amorphous InGaZnO4 of low density (5.53 g/cm³), Zn atom (neighbours O at 1.93, 1.95 and 1.95 Å; nearest metal Ga at 2.70 Å; 2.26 Å from the defect) at an O vacancy (charge +1; the missing O was bonded to 2 Ga and 3 Zn; nearest metals Ga at 1.6 Å, Zn at 2.3 Å, Zn at 2.4 Å, Ga at 2.4 Å and Zn at 2.4 Å) / HSE06 on r2SCAN geometries (remark: a learned potential made the glass; this form is never the stable one in HSE06) / s-projected atomic spin population (PAW sphere) 0.002 electrons / p component of the local spin magnetization in the PAW sphere 0.006 electrons / d contribution to the atomic spin moment inside the PAW sphere 0.013 electrons
amorphous In-Ga-Zn oxide (In:Ga:Zn = 1:3:6), Zn atom (neighbours O at 2.00, 2.02, 2.03, 2.10 and 2.29 Å; H at 1.79 Å; nearest metal Ga at 2.87 Å; 1.79 Å from the defect) at interstitial H (charge 0; as H on metal; nearest metals Zn at 1.8 Å, Ga at 2.8 Å, Zn at 2.9 Å, Zn at 3.0 Å and Zn at 3.2 Å) / HSE06 on r2SCAN geometries (remark: a learned potential made the glass; the structure isn't a minimum in HSE06; this form is never the stable one in HSE06) / s-projected atomic spin population (PAW sphere) 0.000 electrons / p component of the local spin magnetization in the PAW sphere 0.021 electrons / d contribution to the atomic spin moment inside the PAW sphere 0.058 electrons
a-Ga<sub>2</sub>O<sub>3</sub>, O atom (neighbours Ga at 1.86 Å (which has 4 O), Ga at 1.89 Å (3 O), Ga at 1.90 Å (5 O); 2.91 Å from the defect) at an O vacancy holding one H (charge 0; as H on metal; the missing O was bonded to 3 Ga; nearest metals Ga at 1.7 Å, Ga at 1.8 Å, Ga at 1.9 Å, Ga at 3.3 Å and Ga at 3.3 Å) / r2SCAN (remark: a learned potential made the glass; this form is never the stable one in HSE06) / s-projected atomic spin population (PAW sphere) 0.006 electrons / p component of the local spin magnetization in the PAW sphere 0.043 electrons
amorphous In-Ga oxide (In:Ga = 1:2), In atom (neighbours O at 2.01, 2.03, 2.05, 2.27 and 2.31 Å; nearest metal Ga at 3.00 Å; 5.1 Å from the defect) at an O vacancy (charge +1; the missing O was bonded to 3 Ga; nearest metals Ga at 1.8 Å, Ga at 2.0 Å, Ga at 2.2 Å, In at 3.3 Å and Ga at 3.4 Å) / HSE06 on r2SCAN geometries (remark: a learned potential made the glass; this form is never the stable one in HSE06) / s-projected atomic spin population (PAW sphere) 0.002 electrons / p component of the local spin magnetization in the PAW sphere 0.001 electrons / d contribution to the atomic spin moment inside the PAW sphere 0.001 electrons